DFT results

Ba4ZnSi3 in No. 25 was studied in r2SCAN, where its solar absorptance at zero transmittance equals 58 %, its luminous transmittance of a 10 nm thick film equals 37 %, its width of the energy range where the principal components of Re ε differ in sign equals 0.00 eV and its absorptive part ε2 of the interband dielectric function averaged from 800 to 2500 nm equals 17.
LiCa4Ag3 in No. 25 was studied in r2SCAN, where its Li–Ag nearest-neighbor distance equals 2.73 Å, its closest Ag–Ag contact distance equals 2.84 Å and its Ca–Ag nearest-neighbor distance equals 3.15 Å.
Within HSE06, Ca2CoSbO6 in P21/m is found to have a largest sphere-integrated Co moment magnitude of 3.06 μB.
Na2AgPaS4 in No. 10 was studied in r2SCAN shifted to the HSE06 gap, where its n at 589 nm along the indicatrix axis 30° from the crystallographic c axis equals 2.44, its principal refractive index at 589 nm (11° from a) equals 3.03 and its refractive index for 589 nm light polarised parallel to the b-axis equals 3.31.
Within r2SCAN+rVV10, Rb2ZnBiH in P21/m is found to have an energy above the hull (EAH) of 27 meV/atom, a cohesive energy (E_coh) of 2.01 eV/atom, a density of 4.55 g/cm³ and an E_form (SOC) of -0.352 eV/atom.
Mg3ZrCu8 in No. 156 was studied in r2SCAN, where its average Mg Bader charge equals 1.56 e, its average Zr Bader charge equals 1.39 e and its average Cu Bader charge equals -0.76 e.
Within r2SCAN, Sr3LaV3O12 in No. 8 is found to have an electron effective mass along the b axis of 2.4 m0, an electron effective mass m* parallel to the reciprocal axis a* of 7.2 m0 and a me* along c of 33 m0.
FrOCN in No. 46 was studied in r2SCAN, where its C–N nearest-neighbor distance equals 1.19 Å, its C–O nearest-neighbor distance equals 1.22 Å and its Fr–O nearest-neighbor distance equals 3.31 Å.
Ca3Zr2SnN6 in No. 12 was studied in r2SCAN, where its number of electrons in occupied 4d states per Zr atom equals 2.0, its occupied Zr 4d band center relative to the valence band maximum equals -2.65 eV, its number of electrons in occupied 5s states per Sn atom equals 1.0, its occupied Sn 5s band center relative to the valence band maximum equals -7.93 eV, its number of electrons in occupied 5p states per Sn atom equals 1.2 and its occupied Sn 5p band center relative to the valence band maximum equals -3.56 eV.
Within r2SCAN, V5Cr4Au in No. 123 is found to have a ρλ along the worst axis of 17.2 ×10⁻¹⁶ Ω m² and a current spin polarization of 20 %.
CuCoPdO4 in Imma was studied in r2SCAN+U, where its magnitude of the Co quadrupole coupling constant equals 17.3 MHz and its highest NQR transition frequency for Co equals 3.69 MHz.
BiMn2PtO8 in No. 65 was studied in r2SCAN+U, where its average volume of bismuth atoms by Bader partitioning equals 12.7 Å^3, its average volume of manganese atoms by Bader partitioning equals 7.4 Å^3, its average volume of platinum atoms by Bader partitioning equals 12.1 Å^3 and its average volume of oxygen atoms by Bader partitioning equals 11.6 Å^3.